Calculations on a free pair of neutral rhenium and gold atoms (vs. Ecm, classical scattering on the repulsive part of V(r), lowest state found) with scalar-relativistic ωB97M-V (remark: not checked against measurements) yield an elastic momentum-transfer cross section Qm at 100 eV of 5.54 Å², an elastic momentum-transfer cross section Qm at 300 eV of 3.71 Å², an elastic momentum-transfer cross section Qm at 1000 eV of 2.24 Å² and an elastic momentum-transfer cross section Qm at 3000 eV of 1.32 Å². Calculations on the initial uptake of MoO2Cl2 after the inhibitor (dimethylamino)trimethylsilane (100 Pa; a layer with a one-molecule gap in each cell wherever it stays) on Si(110), with one H on each top Si atom versus amorphous HfO2 with 6.7 OH per nm² (precursor partial pressure 10 Pa) with transition-state theory on r2SCAN+rVV10 (no better than guessing on published processes) (remark: this method missed its lab check on sticking probabilities; first steps on ideal surfaces, not a film's selectivity; one patch of a glass that a learned potential made; this approach missed its lab check on selectivity) yield a log10 of the uptake rate on H-terminated Si(110) over that on HfO2 (250 °C) of -10.6. With transition-state theory on optB88-vdW//r2SCAN+rVV10, we obtain for the reaction O-[C4H12NSi]* + Mo(NtBu)2(NMe2)2 → O-Mo(NtBu)2(NMe2)* + [C4H12NSi]NMe2 (Mo(NtBu)2(NMe2)2 = bis(tert-butylimido)bis(dimethylamido)molybdenum) at a full inhibitor layer of bis(dimethylamino)dimethylsilane (bound by SiMe2(NMe2)2 + H* → SiC4H12N* + C2H7N; 2.1 per nm²), less one molecule per cell, on amorphous SiO2 with 4.1 OH/nm² (cell footprint 1.45 nm², gas pressure set to 10 Pa) (remark: not checked against measurements; one patch of a glass that a learned potential made; the reference layer relaxed to a lower form; the slab has a lower form; with estimated vibrations) a log10 of the surface reaction rate constant relative to the adsorbed state, k in s⁻¹, T = 250 °C of -8.2. Calculations on EtCp* → cyclo[C(CHCH3)CHCHCHCH]* + H* on Ru(10-11) with RPBE//rev-vdW-DF2 yield an intrinsic activation energy of the surface step, from the adsorbed reactant of 0.06 eV. With PBE0-D3(BJ), we obtain for the gas-phase reaction BH3 + HF → BH2F + H2 (remark: not checked against measurements; the barrier from the reactants' complex may be much higher) a ΔH^‡ at 298 K for one step, referenced to isolated reactants of 21.5 kJ/mol and a ΔS‡ (298 K, 1 bar), one step, relative to separated reactants of -123 J/(mol K). With r²SCAN, we obtain for a Zn atom (bonded to 4 O; 3.31 Å from the defect) at an O vacancy holding one H (charge -1; as H on metal; the missing O was bonded to 3 In and 1 Zn; nearest metals In at 1.7 Å, Zn at 2.0 Å, Zn at 2.2 Å, Zn at 2.7 Å and Zn at 3.0 Å) in amorphous In-Zn-O with In:Zn = 1:3 (remark: such values missed their lab check; a learned potential made the glass; it may ionize in a larger cell; metals trap two of the electrons, and in HSE06 such forms are almost never as stable as charge +1) a nuclear quadrupole coupling constant C_Q of ⁶⁷Zn of 15.9 MHz and an asymmetry parameter η of the electric field gradient tensor of 0.77. With PBE0-D3(BJ)//ωB97X-D3(BJ), we obtain for the gas-phase dissociative ionization e⁻ + Ir(iPr-amd) → Ir⁺ + iPr-amd + 2 e⁻ (iPr-amd: N,N'-diisopropylacetamidinato) (remark: not checked against measurements; a ground state's spin is unsure) a thermochemical reaction threshold ΔE(0 K) of 11.94 eV. Calculations on CHCHC on Pt(111) with r2SCAN+rVV10//rev-vdW-DF2 (remark: the same calculation in rev-vdW-DF2 missed its lab check) yield a formation energy relative to CH4(g) and H2(g) of 3.48 eV. With B2GP-PLYP-D3(BJ)//ωB97X-D3(BJ), we obtain for the gas-phase dissociative ionization e⁻ + ScCp2 → ScCp + Cp⁺ + 2 e⁻ (remark: not checked against measurements) a thermochemical reaction threshold ΔE(0 K) of 12.84 eV. Calculations on the first transition state in the aqueous cleavage of the Si-Si bond of Si(OH)3-SiH3 (a cluster model of silicon) by water (helped by H3PO4) (3 further explicit waters, etchant at 1 mol/L, associative path; at this point: Si-O forms) with B3LYP-D4/C-PCM yield a length of the Si–Si bond to the leaving group of 2.391 angstrom, a magnitude of the imaginary frequency ν‡ of 123 cm^-1, an internuclear distance of the nascent Si–O bond of 2.225 angstrom and an angle between the incoming and leaving groups at the reaction center of 178 deg. With PBEsol ΔSCF on r2SCAN geometries, we obtain for a fluorine-on-oxygen substitution in HZO (HfZrO4) (Pc, No. 7) (polar orthorhombic phase, Hf and Zr in alternate (001) planes, charge +1, on the O site with 2 Hf at 2.04 to 2.13 Å and 1 Zr at 2.17 Å, atom: Hf with 6 O at 2.09 to 2.21 Å and 1 F at 2.14 Å, 2.1 Å from the defect) (remark: such values missed their lab check, which had only other elements; the frozen core may make Hf's shifts 10 to 20% too large) a Hf 4f core-electron binding energy shift (ΔCEBE) relative to the pristine lattice of 0.40 eV. With ωB97M-V//r2SCAN+rVV10 with a CCSD(T) cluster correction, we obtain for the reaction CH3(g) + H* → CH4(g) (abstraction by a radical) at a surface C atom on H-covered diamond(111) (slab model with a 0.88 nm² lateral cell) (remark: r2SCAN+rVV10 missed its lab check on barriers) an Ea from the adsorbed state of 0.55 eV, a relative energy of the transition state (zero = separated reactants) of 0.42 eV, a ΔE‡_rev (adsorbed products) of 0.74 eV and an overall energy barrier including desorption (largest rise from any state to a later one) of 0.55 eV. Calculations on the gas-phase ion-pair formation e⁻ + MoCl5(NMe3) → MoCl4(NMe3)⁺ + Cl⁻ + e⁻ with r2SCAN-D4//ωB97X-D3(BJ) (remark: not checked against measurements) yield a thermochemical reaction threshold ΔE(0 K) of 6.19 eV. Calculations on a free pair of neutral magnesium and barium atoms (energies in the center-of-mass system, collision at zero impact parameter, lowest state found) with scalar-relativistic PBE0 (remark: not checked against measurements) yield an internuclear separation at closest approach for E = 1000 eV of 0.540 angstrom and an internuclear separation at closest approach for E = 3000 eV of 0.3621 angstrom. Calculations on thermal ALD of RhSi on Si-terminated MnP-type RhSi(011) (axes b < a < c) from Rh(acac)(CO)2, then SiH2Cl2 (doses: 10 Pa for 2 s then 100 Pa for 10 s, with 5 s purges, acac: acetylacetonate) with a mean-field microkinetic model on RPBE//rev-vdW-DF2 (worse than guessing on published processes) (remark: this model missed its lab check; growth from the precursor alone may be false; the precursor already loosens a ligand as it lands; the model has no sink for the precursor's carbon, so any that stays limits growth; some by-products' volatility is assumed; no growth of RhSi, with solid SiO2 favoured; that may be false, as this functional puts deposition too far uphill; not yet steady) yield a net Rh gain per ALD cycle at a substrate temperature of 300 °C of 0.055 atoms/nm² and a net Si gain per ALD cycle at a substrate temperature of 300 °C of 0.024 atoms/nm². Calculations on a-HfO2/a-In2O3 interface with a nearby oxygen vacancy (site in the amorphous In2O3 film, 0.5 Å off interface 2, bonds to 1 hafnium and 2 indium) with HSE06 (remark: one site in one model; one charge is only metastable; the glass itself may hold the carrier; a nearby site is lower; a lower state of another sort isn't counted; not converged with the cell's size; a lower structure may be missing; this method missed its lab check; includes rebonding) yield an offset ΔQ of the potential energy minima in the configuration coordinate diagram, +2/0 of 26.7 amu^½ Å. Calculations on a Hf atom (bonded to 4 Cl, and to N of the surface) of intact adsorbed HfCl4 on bare, unpassivated (100) TiN (adsorbed at an areal density of 0.86/nm²) with r2SCAN ΔSCF on r2SCAN+rVV10 geometries (remark: its lab check passed, but had no case like this; its calibration, in a metal, may not carry over; less sure for a transition metal in a compound) yield a BE(Hf 4f7/2) relative to the Fermi edge with single-line experimental calibration of 16.02 eV. Calculations on Ti at the coincidence interface of Rh(111) with Si-terminated 3C-SiC(111) (one solute atom per 0.75 nm², matched at 4:3 surface cells, rotated by 30°, SiC strained by 0.7% and 0.7%) with r²SCAN (remark: this method missed its lab check; an idealized interface, with no sites tried inside the SiC; the conductor would break within itself first; includes a transfer of charge that parted faces wouldn't have) yield a Rice-Wang strengthening energy per solute atom (positive = strengthening, negative = embrittling), solute remaining on the SiC surface of 2.47 eV and a ΔW_sep/A, solute on the SiC fracture surface of 0.53 J/m². With ωB97X-D3(BJ), we obtain for gaseous n-C4F9 (name: nonafluorobutyl radical) an E_ZPE of 1.359 eV. With r2SCAN+rVV10//rev-vdW-DF2, we obtain for the sublimation Al2(StBu)6(s) → Al2(StBu)6(g) (molecular crystal, space group P-1, 1 formula unit per primitive cell, an ordered model of a disordered crystal) (remark: the same calculation in rev-vdW-DF2 missed its lab check on differences between like compounds) a sublimation energy excluding zero-point and thermal contributions of 181.7 kJ/mol and a ΔH_subl at 298 K (est., static energy less 2RT) of 176.8 kJ/mol. With rev-vdW-DF2//r2SCAN+rVV10, we obtain for the reaction C6H11O* + H2 → C6H12O + H* at a full inhibitor layer of 3-hexyne (bound by hexyne + H* → C6H11*; 2.5 per nm²) on amorphous HfO2 with 6.7 OH/nm² (1.19 nm² of surface per supercell) (remark: r2SCAN+rVV10 missed its lab check on layers' densities and losses; one patch of a glass that a learned potential made; the reference surface relaxed to a lower form) a ΔE, separated reactants → adsorbed products of 1.08 eV, a reaction energy between isolated reactants and isolated products of 2.14 eV and an energy of desorption of the volatile product of 1.06 eV. Calculations on gaseous PH2(NEt2) (name: (diethylamino)phosphine) with ωB97X-D3(BJ) yield an E_ZPE of 4.320 eV. Calculations on coherently strained Co on Al(100) with r2SCAN+rVV10 yield an in-plane misfit strain with respect to bcc (100) of the same atomic volume (positive in tension) of 2.1 %. With HSE06, we obtain for a fluorine-on-oxygen substitution paired with a vacant indium site in bixbyite indium(III) oxide (Ia-3, No. 206) (charge -1, spin 1/2, on the In site with 6 O at a mean 2.19 Å, about C1 symmetry, nucleus: O with 4 In at 2.17 to 2.26 Å, 2.66 Å from the atom with the most spin) (remark: this charge is never the stable one) a ¹⁷O A-tensor eigenvalue of smallest magnitude of -0.51 MHz, an oxygen-17 hyperfine interaction tensor eigenvalue with the middle absolute value of -0.90 MHz, an oxygen-17 hyperfine interaction tensor eigenvalue farthest from zero of -33.9 MHz and a core spin-polarisation contribution to A_iso(¹⁷O) of 9.27 MHz.